Calculated properties

DFT (r2SCAN) gives A-site-ordered Mn<sub>2</sub>NdBaO<sub>6</sub> a volume of 11.7 A^3/atom.
DFT (r2SCAN) gives YScGe in P4/nmm a total magnetic moment per atom of 0.11 μ_B/atom.
DFT (r2SCAN) predicts that tetragonal HgRb<sub>2</sub>SiS<sub>4</sub> in I-42m, tetragonal has a density ρ of 4.10 g/cm^3 and a decomposition energy (negative if stable) of 49 meV/atom.
DFT-PBE gives tetragonal Sn<sub>2</sub>GeO<sub>6</sub> in P4<sub>2</sub>/mnm, tetragonal a shear modulus of 93.7 GPa and an E of 240 GPa.